According to mBEEF, CsInBr₂ (R3̄m) (+2.25% biaxial strain in the (0001) plane, other dimensions held) has an E(ε) − E(0) of 3.598 meV/atom and a direction-averaged in-plane stress σip (positive for tension) of 0.637 GPa.
According to DFT-PBEsol, BeCd₃S₄ (I4̄2m) has a V/N of 21.5 Å³/atom.